DFT results

According to SevenNet-l3i5 (machine-learned potential), Co2PdFe9 (No. 123) has an average volume per atom of 12.0 Å^3/atom. At the hybrid DFT (HSE06) level, AgAuN2O6 (No. 3) (external pressure of 8 GPa) shows a theoretical smallest direct gap of 2.144 eV.